Computed values

At the r2SCAN molecular dynamics level, the W primary knock-on atom (PKA) in tungsten disulfide (WS2) (2H stacking, 6 S nearest neighbours, 0 K, 150-atom cell with r2SCAN+rVV10 lattice parameters, initial velocity roughly 3° from [10-10], at 65° to a bond, line of flight passing 1.4 Å from the W atom 2.8 Å ahead, individual trajectory for a 35.7 eV recoil) shows a potential energy increase ΔU with respect to the ideal lattice after 8.59 fs of 3.01 eV, a potential energy increase ΔU with respect to the ideal lattice after 12.48 fs of 5.43 eV, a potential energy increase ΔU with respect to the ideal lattice after 18.64 fs of 8.89 eV, a potential energy increase ΔU with respect to the ideal lattice after 27.71 fs of 14.52 eV, a potential energy increase ΔU with respect to the ideal lattice after 43.44 fs of 17.39 eV and a potential energy increase ΔU with respect to the ideal lattice after 62.55 fs of 16.99 eV.
At the PW6B95-D3(BJ)//ωB97X-D3(BJ) level, the initial complex of Al(CH3)2Cl with SiH(CH3)3 on the gas-phase ligand-exchange pathway to AlH(CH3)Cl + Si(CH3)4 (2S+1 = 1) (remark: not checked against measurements) shows a H − H(separated reactants) at 298 K of -41.7 kJ/mol.